DFT results

Formula  Case  Method  Remark  Result
Si(100)(2×1) with 0.5 ML NH2 and 0.5 ML H paired on each dimer, with NH2 confined to one side of the row  surface Si atom (bonded to 3 Si, and to Ru of the adsorbate; 4.4 Å below the adsorbate-free surface's top heavy atom) beside reacted RuO4 (split into ORu (on Si) and 3 × O (on Si)), coverage 0.85 per nm²  PBEsol ΔSCF on r2SCAN+rVV10 geometries  its lab check passed, but had no case like this; other products may be lower  binding energy Eb of the silicon 2p3/2 level with respect to the vacuum level of the surface without adsorbates (calibrated to one measured line) 103.41 eV; Si 2p3/2 relative binding energy (substrate line set to zero) 0.02 eV
clean (10-10) surface of β-Si3N4  surface Si atom (bonded to 3 N, and to Cl of the adsorbate; 0.3 Å above the adsorbate-free surface's top heavy atom; one of 2 alike) beside intact adsorbed BCl3, coverage 0.76 per nm²  PBEsol ΔSCF on r2SCAN+rVV10 geometries  its lab check passed, but had no case like this; at best metastable, as a reacted form is lower; a bond of the surface opens  binding energy Eb of the silicon 2p3/2 level with respect to the vacuum level of the surface without adsorbates (calibrated to one measured line) 108.60 eV; Si 2p3/2 relative binding energy (substrate line set to zero) 1.32 eV
bare NiSi(010), in the setting Pnma, whose b is the shortest axis  surface Si atom (bonded to 4 Ni and Si, and to Ti of the adsorbate; 0.2 Å above the adsorbate-free surface's top heavy atom) beside intact adsorbed Ti(OiPr)4, coverage 0.44 per nm²  r2SCAN ΔSCF on r2SCAN+rVV10 geometries  its lab check passed, but had no case like this; the thin slab distorts; the surface is metastable, as it has a lower form; partly dissociated, with a bond stretched by over 18%  BE(Si 2p3/2) relative to the Fermi edge with single-line experimental calibration 98.71 eV; Si 2p3/2 relative binding energy (substrate line set to zero) -0.86 eV; initial-state contribution to the Si 2p3/2 core-level shift relative to the substrate peak -0.76 eV; final-state contribution to the Si 2p3/2 core-level shift relative to the substrate peak -0.10 eV
α-cristobalite SiO2(101) surface with 4.9 single silanol groups per nm²  Si atom (in C6H18SbSi2Zn; bonded to 3 C and Sb; one of 2 alike) of the adsorbed product of the step O-ZnCl* + Sb(SiMe3)3 → O-Zn(Sb(SiMe3)2)* + SiMe3Cl (earlier: ZnCl2 binds at O-H and loses Cl as HCl), coverage 0.61 per nm²  r2SCAN ΔSCF on r2SCAN+rVV10 geometries  its lab check passed, but had no case like this; the product may have lower forms; less sure, as electrons probably drifted into a level that the hole pulls down  binding energy Eb of the silicon 2p3/2 level with respect to the vacuum level of the surface without adsorbates (calibrated to one measured line) 105.44 eV; Si 2p3/2 relative binding energy (substrate line set to zero) -3.20 eV; final-state contribution to the Si 2p3/2 core-level shift relative to the substrate peak -1.10 eV